Formula; Symmetry; Case; Theory; Remark; Result
BaSrZnAs2; Cmc21, #36; -; DFT (r2SCAN); -; "vt (polycrystal) 2.239 km s⁻¹; Debye temperature from elastic constants 241.3 K"
TaRh2; Cmcm, #63; -; DFT (r2SCAN); without LO-TO splitting; top zone-centre optical mode 228 cm^-1
Na2Pt2P2S7O; Cm, #8; -; DFT (PBEsol); doubtful: the cell and its end members may not have kept one structure; excess enthalpy over a mechanical mixture of I4/mcm NaPtPS4 and I4/mcm NaPtPO4 9.662 meV/atom
RhNiSb; P4/nmm; -; DFT (r2SCAN); -; calculated bandgap 0.00 eV
MgAs2O6; C2/m, #12; -; N12; -; "average high-frequency dielectric constant 3.266; static refractive index n(0) averaged over directions 1.807"
MgCd2Zn2Te5; R3m, #160; -; DFT (PBEsol); -; compression modulus 43 GPa
CsVSSe2; P-1; -; DFT (r2SCAN); -; magnetic moment 0.20 μB per atom
TiTaMo2; Pmmm; -; r2SCAN+SOC; -; formation energy per atom -0.07 eV/atom
Ba2AlBiO6; Fm-3m, #225; -; WC; -; formation energy per atom -2.36 eV/atom
BeZnSe2; Pmc21; -; DFT (r2SCAN); -; mean atomic volume 19.9 Å3/atom
Al4Se3Po2; C2/m, #12; -; PET-MAD-S 1.6 (machine-learned potential); -; compression modulus 55 GPa
NbIrPb; F-43m, #216; -; optB88-vdW; -; compression modulus 154 GPa
ZnSiN2; R-3m, #166; +1.6% strain applied along the [0001] axis; PET-MAD-S 1.6 (machine-learned potential); -; "energy difference ΔE with respect to the unstrained lattice 3.352 meV/atom; σ (uniaxial, tension positive) 7.968 GPa"
Ti2Pt2NiCuAl2; P-4m2, #115; under an applied pressure of 10 GPa; hybrid DFT (HSE06); -; mean atomic volume 13.4 Å3/atom
ScZr3Sn2; P-4m2, #115; -; revTPSS; doubtful: it includes the strain energy of another functional's geometry; formation energy per atom -0.55 eV/atom
MnB4; Pnnm, #58; -; DFT (PBEsol); -; magnetic moment 0.11 μB per atom